Bi2La3Se (P-3m1) was studied in DFT-r2SCAN (remark: without LO-TO splitting), where its top zone-centre optical mode equals 146 cm^-1.
Within rev-vdW-DF2, the point defect As_Ge in Rh3BaGe2 (P6/mmm) (on 1 of 12 sublattice sites) is found to have an electronic DOS in a window of about ±0.4 eV centered on the Fermi energy of 0.364 states/eV per atom.
AgBGeO4 (I-4) was studied in DFT-r2SCAN, where its formation energy from the elements equals -1.72 eV atom⁻¹.
AlB2-type uranium disilicide was studied in mTASK, where its magnetic moment per atom equals 0.86 μ_B/atom.
Cu2Na2RbCsP2 (Pm) was studied in DFT (LDA), where its computed band gap equals 0.63 eV.
Within DFT-r2SCAN, the Al5Fe(001) surface (Pmma) (20.8 Å slab) is found to have a mean NN distance of 2.486 Å, a separation of the film's two opposite outermost atomic planes of 20.03 Å and a smallest interatomic separation of 2.415 Å.
HfSi3Ge3C7 (Cm) was studied in DFT-PBEsol (remark: doubtful), where its reciprocal of the direction-averaged inverse hole effective mass equals 0.589 m_0.
Within PET-OMat-S (machine-learned potential), the neutral point defect V_Mo (site 2 of 3) in Mo3TiSe4Te4 (P3m1) (36-atom host supercell, chemical potentials taken from the elemental phases) (remark: doubtful: it includes the strain energy of another functional's geometry) is found to have a ΔE_f of 3.46 eV.
Within SevenNet-l3i5 (machine-learned potential), the neutral point defect V_Ge in Pd2CeGe2 (I4/mmm) (25-atom host supercell, chemical potentials taken from the elemental phases) is found to have a ΔE_f of 1.55 eV.
Within DFT-PBEsol, the Ga2Au8Mg(110) surface (C2/m) (7.7 Å slab) is found to have an electronic DOS in a window of about ±0.2 eV centered on the Fermi energy of 0.264 states/eV per atom.
the Ga2MgCa(110) surface (Fm-3m) (4.9 Å slab) was studied in DFT-PBEsol (remark: doubtful), where its E_vac − E_F equals 3.14 eV.
The neutral point defect W_i in RuWHfC (P-6m2) (32-site supercell) was studied in PBEsol+DMFT, where its largest local d moment surviving at long times in the paramagnet equals 0.109 μ_B and its maximum equal-time d-shell moment equals 1.539 μ_B.